Computed values

Within r2SCAN+rVV10 with HSE06 band edges, Cu(111) on top of Li₃PO₄(010) (lithiophosphate structure) is found to have an n-type SBH of 4.28 eV. Within r2SCAN with HSE06 band edges, F-terminated diamond(111) with an YPt₂ overlayer (remark: this method failed its lab check) is found to have an n-type SBH of 0.28 eV and a p-type SBH of 5.01 eV.